Simulation summary

When monoclinic ZrHg$_3$Se$_2$Cl$_6$ in P2$_1$/c is calculated with r²SCAN+rVV10 (remark: without LO-TO splitting), the highest optical phonon frequency at Γ is 325 cm⁻¹. We ran r²SCAN on tetragonal Ca$_4$GeP$_4$ in P4$_2$/nmc (remark: without LO-TO splitting) and found that its highest optical phonon frequency at Γ is 357 cm⁻¹. We ran r²SCAN on γ-Nb$_4$N$_3$ in I4/mmm (remark: without LO-TO splitting) and found that its highest optical phonon frequency at Γ is 606 cm⁻¹. We ran r²SCAN+U+rVV10 on rhombohedral Ni$_3$MgF$_8$ in R$\bar{3}$m (remark: without LO-TO splitting) and found that its highest optical phonon frequency at Γ is 471 cm⁻¹. When orthorhombic CoB in Pnma is calculated with r²SCAN (remark: without LO-TO splitting), the highest optical phonon frequency at Γ is 735 cm⁻¹. We ran r²SCAN+rVV10 on triclinic PdO$_2$F$_2$ in P$\bar{1}$ (remark: without LO-TO splitting) and found that its highest optical phonon frequency at Γ is 1190 cm⁻¹. We ran r²SCAN+rVV10 on Mg(H2PO4)2·2H2O in P21/c (remark: without LO-TO splitting) and found that its highest optical phonon frequency at Γ is 3406 cm⁻¹. We ran r²SCAN+rVV10 on SrIn2P2 in R-3m (remark: without LO-TO splitting) and found that its highest optical phonon frequency at Γ is 282 cm⁻¹.